Ti2InN (P63/mmc), -2.4% uniaxial strain along [1-100], other dimensions held
functional: DFT (PBEsol)
electronic density of states near the Fermi level (within about 0.2 eV): 0.500 states/eV per atom
energy difference ΔE with respect to the unstrained lattice: 7.063 meV atom⁻¹
uniaxial tensile stress (negative in compression): -6.932 GPa

MoPd6Au2 (C2/m)
functional: HSE12s
electronic density of states near the Fermi level (within about 0.2 eV): 0.553 states/eV per atom

RuPd₂NiSi₄ (Pm, #6), uniaxial ε_[010] = +1%, ε⊥ = 0
functional: DFT (PBEsol)
electronic density of states near the Fermi level (within about 0.2 eV): 0.244 states/eV per atom
energy difference ΔE with respect to the unstrained lattice: 0.926 meV atom⁻¹
uniaxial tensile stress (negative in compression): 2.105 GPa

Cr₂B (I4/mcm, #140)
functional: DFT (PBEsol)
electronic density of states near the Fermi level (within about 0.2 eV): 0.866 states/eV per atom

Cs2ZnCl3F2 (Amm2), +0.5% uniaxial strain along [010]
functional: r2SCAN meta-GGA
electronic density of states near the Fermi level (within about 0.2 eV): 1.010 states/eV per atom

Nb₂WMo₄ (Fmm2, #42), external pressure of 4 GPa
functional: DFT (PBEsol)
electronic density of states near the Fermi level (within about 0.2 eV): 0.539 states/eV per atom

TiWCSi (R3m, #160), (0001) plane strained biaxially by +2.4%
functional: AM05
electronic density of states near the Fermi level (within about 0.2 eV): 0.631 states/eV per atom
Fermi velocity averaged over the Fermi surface: 3.428 10⁵ m/s

W3Mo3Pt2 (P-4m2), +1.2% biaxial strain in the (001) plane
functional: optPBE-vdW
electronic density of states near the Fermi level (within about 0.2 eV): 0.862 states/eV per atom
energy difference ΔE with respect to the unstrained lattice: 3.831 meV atom⁻¹
mean in-plane stress (negative in compression): 3.327 GPa

P₂Te₃ (C2/m, #12)
functional: PBEsol+D3(BJ)
electronic density of states near the Fermi level (within about 0.2 eV): 0.237 states/eV per atom

Ca₄LiSn₂ (R-3m, #166)
functional: r2SCAN meta-GGA
electronic density of states near the Fermi level (within about 0.2 eV): 0.423 states/eV per atom

SbSO (I4/mmm, #139), external pressure of 2 GPa
functional: DFT-LDA
electronic density of states near the Fermi level (within about 0.2 eV): 0.114 states/eV per atom

IrRu₇ (Fm-3m, #225), using the IrNi₇ cell parameters
functional: WC
electronic density of states near the Fermi level (within about 0.2 eV): 0.708 states/eV per atom

AuNi₂InSn₄ (P-3m1, #164), (11-20) plane strained biaxially by +0.5%
functional: HSE12
electronic density of states near the Fermi level (within about 0.2 eV): 0.336 states/eV per atom
energy difference ΔE with respect to the unstrained lattice: 0.564 meV atom⁻¹
mean in-plane stress (negative in compression): 0.850 GPa

Ca₅Pb₄Al (P4/mmm, #123), external pressure of 2 GPa
functional: r2SCAN meta-GGA
electronic density of states near the Fermi level (within about 0.2 eV): 0.345 states/eV per atom

InB₃P₃As (Cm, #8), (001) plane strained biaxially by +1%
functional: GFN1-xTB (tight binding)
electronic density of states near the Fermi level (within about 0.2 eV): 0.032 states/eV per atom

MgHf₂N (R-3m, #166), initial space group R-3m
functional: WC
electronic density of states near the Fermi level (within about 0.2 eV): 0.635 states/eV per atom
Fermi velocity averaged over the Fermi surface: 3.423 10⁵ m/s